AM05 run on orthorhombic KNbO3 (remark: doubtful) finished: orientationally averaged effective hole mass (harmonic average) = 1.641 m0
LDA run on K2SnBr6 [I4/m] (remark: doubtful) finished: orientationally averaged effective hole mass (harmonic average) = 1.313 m0